Computed values

formula  symmetry  system  method  result
Zr₃Si₃N₈  No. 174  +0.8% biaxial strain in the (0001) plane  DFT (PBE)  volume 14 Å³ per atom
VCoPb₂O₆  No. 12  -  PBE+U  magnetic moment 0.0 μB per atom